Computed values

crystal; symmetry; functional; atomic volume [Å³/atom]
BiLiSr; P-6m2; HSE06; 30